Calculated properties

formula, case, method, result
"chromium-doped zinc blende GaN, 16.7 at.% on the cation sublattice", "zero external stress, random alloy modelled by one Ga40Cr8N48 SQS", r2SCAN+rVV10, average Bader charge per Ga atom 1.65 e; average Bader charge per Cr atom 1.55 e; average Bader charge per N atom -1.63 e
Be/Sn co-doped rocksalt GaN with 8.33% Be and 8.33% Sn on the cation sites, "zero external stress, random alloy modelled by one Ga40Be4Sn4N48 SQS", r2SCAN+rVV10, average Bader charge per Ga atom 1.75 e; average Bader charge per Sn atom 2.25 e; average Bader charge per Be atom 1.73 e; average Bader charge per N atom -1.79 e
wurtzite GaN with Mg on 8.33% of the cation sites and Zr on 8.33% of the cation sites, "(0001) film at 0% biaxial strain, one quasi-random Ga40Mg4Zr4N48 cell", r2SCAN+rVV10, average Bader charge per Ga atom 1.66 e
Zn/Sn co-doped rocksalt GaN with 25% Zn and 25% Sn on the cation sites, "zero external stress, random alloy modelled by one Ga24Zn12Sn12N48 SQS", r2SCAN+rVV10, average Bader charge per Ga atom 1.71 e; average Bader charge per Sn atom 2.20 e; average Bader charge per Zn atom 1.19 e; average Bader charge per N atom -1.70 e